Computed values

Compound & Space group & Case & Method & Remark & Result \\
\hline
argutite (germanium dioxide) & - & Hf incorporated on the Ge sublattice & HSE06 hybrid DFT & - & nearest-neighbour Hf–O distance, charge state 0 2.03 Å; hafnium displacement from the lattice site in the 0 charge state 0.00 Å \\
Cu2O & Pn-3m & Hf on Cu's site & DD-RSH-CAM & this charge state isn't settled & nearest-neighbour Hf–O distance, charge state +2 1.97 Å; hafnium displacement from the lattice site in the +2 charge state 1.24 Å \\
magnesium aluminate spinel & No. 227 & Hf incorporated on the Al sublattice & DD-RSH-CAM & - & nearest-neighbour Hf–O distance, charge state -2 2.21 Å; hafnium displacement from the lattice site in the -2 charge state 0.31 Å \\
Aurivillius-phase strontium bismuth tantalate & No. 36 & Hf incorporated on the Bi sublattice & DD-RSH-CAM & - & nearest-neighbour Hf–O distance, charge state +1 1.93 Å; hafnium displacement from the lattice site in the +1 charge state 0.31 Å \\
ferroelectric lithium tantalate & - & Hf incorporated on the Ta sublattice & r2SCAN meta-GGA & - & nearest-neighbour Hf–O distance, charge state +3 1.92 Å; hafnium displacement from the lattice site in the +3 charge state 0.32 Å; nearest-neighbour Hf–O distance, charge state 0 1.99 Å; hafnium displacement from the lattice site in the 0 charge state 0.15 Å \\
α-Al2O3 & R-3c & Hf on Al's site & DD-RSH-CAM & - & nearest-neighbour Hf–O distance, charge state +1 1.97 Å; hafnium displacement from the lattice site in the +1 charge state 0.11 Å; nearest-neighbour Hf–O distance, charge state 0 2.02 Å; hafnium displacement from the lattice site in the 0 charge state 0.14 Å; nearest-neighbour Hf–O distance, charge state -1 2.03 Å; hafnium displacement from the lattice site in the -1 charge state 0.23 Å \\
alpha-quartz silica & - & Hf incorporated on the Si sublattice & HSE06 hybrid DFT & this charge state isn't settled & nearest-neighbour Hf–O distance, charge state 0 1.91 Å; hafnium displacement from the lattice site in the 0 charge state 0.16 Å; nearest-neighbour Hf–O distance, charge state -2 1.92 Å; hafnium displacement from the lattice site in the -2 charge state 0.57 Å \\
wurtzite beryllium oxide & No. 186 & Hf incorporated on the Be sublattice & r2SCAN meta-GGA & - & nearest-neighbour Hf–O distance, charge state +2 1.90 Å; hafnium displacement from the lattice site in the +2 charge state 0.15 Å; nearest-neighbour Hf–O distance, charge state +1 1.94 Å; hafnium displacement from the lattice site in the +1 charge state 0.24 Å; nearest-neighbour Hf–O distance, charge state 0 2.01 Å; hafnium displacement from the lattice site in the 0 charge state 0.31 Å \\
bixbyite indium oxide & No. 206 & Hf incorporated on the In sublattice, 24d Wyckoff site with 6 oxygen neighbors, average site–O distance 2.19 Å & DD-RSH-CAM & - & nearest-neighbour Hf–O distance, charge state +1 2.07 Å; hafnium displacement from the lattice site in the +1 charge state 0.00 Å \\
B-tantalum pentoxide & No. 15 & Hf incorporated on the Ta sublattice & r2SCAN meta-GGA & - & nearest-neighbour Hf–O distance, charge state +1 1.93 Å; hafnium displacement from the lattice site in the +1 charge state 0.24 Å; nearest-neighbour Hf–O distance, charge state 0 1.97 Å; hafnium displacement from the lattice site in the 0 charge state 0.13 Å \\
ferroelectric lithium niobate & No. 161 & Hf incorporated on the Nb sublattice & r2SCAN meta-GGA & - & nearest-neighbour Hf–O distance, charge state +3 1.92 Å; hafnium displacement from the lattice site in the +3 charge state 0.34 Å; nearest-neighbour Hf–O distance, charge state 0 1.98 Å; hafnium displacement from the lattice site in the 0 charge state 0.17 Å \\
baddeleyite (zirconia) & - & Hf incorporated on the Zr sublattice & DD-RSH-CAM & this charge state isn't settled & nearest-neighbour Hf–O distance, charge state +2 2.05 Å; hafnium displacement from the lattice site in the +2 charge state 0.23 Å; nearest-neighbour Hf–O distance, charge state 0 2.05 Å; hafnium displacement from the lattice site in the 0 charge state 0.00 Å \\
bixbyite scandium oxide & - & Hf incorporated on the Sc sublattice, 24d Wyckoff site with 6 oxygen neighbors, average site–O distance 2.12 Å & DD-RSH-CAM & this charge state isn't settled & nearest-neighbour Hf–O distance, charge state +1 2.06 Å; hafnium displacement from the lattice site in the +1 charge state 0.01 Å; nearest-neighbour Hf–O distance, charge state -1 2.06 Å; hafnium displacement from the lattice site in the -1 charge state 0.26 Å \\
Pb2ZrTiO6 & R3m & Hf on Ti's site & r2SCAN meta-GGA & - & nearest-neighbour Hf–O distance, charge state +1 2.02 Å; hafnium displacement from the lattice site in the +1 charge state 0.07 Å; nearest-neighbour Hf–O distance, charge state 0 2.02 Å; hafnium displacement from the lattice site in the 0 charge state 0.06 Å \\
cubic Y2O3 & Ia-3 & Hf on Y's site, on the 24d site with 6 O neighbours at a mean 2.28 Å & HSE06 hybrid DFT & this charge state isn't settled & nearest-neighbour Hf–O distance, charge state -1 2.08 Å; hafnium displacement from the lattice site in the -1 charge state 0.43 Å \\
rhombohedral yttrium oxyfluoride & - & Hf incorporated on the Y sublattice & HSE06 hybrid DFT & - & nearest-neighbour Hf–O distance, charge state +1 2.06 Å; hafnium displacement from the lattice site in the +1 charge state 0.12 Å; nearest-neighbour Hf–O distance, charge state 0 2.04 Å; hafnium displacement from the lattice site in the 0 charge state 0.12 Å; nearest-neighbour Hf–O distance, charge state -1 2.02 Å; hafnium displacement from the lattice site in the -1 charge state 0.13 Å \\